## monoclinic K₂Sc₂PaS₆ (#12)
r²SCAN+rVV10 results
electron mass (at 12° from a): 1.1 m_e
electron mass (along b): 1.6 m_e
electron mass (at 12° from the normal to the ab plane): 1.8 m_e

## orthorhombic BaSrMgAsP (#36)
r²SCAN+rVV10 results
electron mass (along a): 0.26 m_e
electron mass (along b): 0.95 m_e
electron mass (along c): 1.0 m_e

## K3Ag3MgBr8 (R-3m)
r²SCAN+rVV10 results
electron mass (in the ab plane): 0.32 m_e
electron mass (along c): 0.36 m_e

## wolframite-type ScTaO₄
DFT-r2SCAN results
electron mass (at 7° from a): 2.0 m_e
electron mass (at 7° from the normal to the ab plane): 2.3 m_e
electron mass (along b): 3.0 m_e

## GaPO4 (Cc)
DFT-r2SCAN results
electron mass (at 16° from [101]): 0.48 m_e
electron mass (at 12° from [10−1]): 0.52 m_e
electron mass (along b): 0.54 m_e

## CsSbP2S7 (C2)
r²SCAN+rVV10 results
electron mass (at 4° from [101]): 1.0 m_e
electron mass (at 14° from [10−1]): 1.6 m_e
electron mass (along b): 5.4 m_e

## C10H7BrN2O2 (P-1)
r²SCAN+rVV10 results
electron mass (at 11° from a): 2.5 m_e
electron mass (at 8° from b): 6.0 m_e

## monoclinic Ba₆RhN₂Cl₃ (#12)
r²SCAN+rVV10 results
electron mass (at 4° from [101]): 1.1 m_e
electron mass (at 2° from [10−1]): 2.2 m_e
electron mass (along b): 4.9 m_e

## rhombohedral RbTl₂VCl₆ (#148)
r²SCAN+U+rVV10 results
electron mass (in the ab plane): 12 m_e
electron mass (along c): 4.2 m_e

## monoclinic Rb₂AgF₆ (#12)
DFT-r2SCAN results
electron mass (along b): 2.6 m_e
electron mass (along a): 14 m_e

## monoclinic NaY₂OsO₆ (#14)
DFT-r2SCAN results
electron mass (along b): 4.0 m_e
electron mass (at 7° from a): 7.1 m_e
electron mass (at 7° from the normal to the ab plane): 14 m_e

## RbCuMnCl5 (C2/c)
r²SCAN+U+rVV10 results
electron mass (at 15° from [101]): 1.1 m_e
electron mass (along b): 1.9 m_e
electron mass (at 6° from [10−1]): 4.5 m_e